First-principles data

r2SCAN run on wurtzite gallium nitride (space group P6_3mc), Li_Ga-H_i associate, charge -1, C3v symmetry, atom: the defect's H, with 1 N and 1 Li as neighbours finished: bond angle θ(N-H-Li) = 180 deg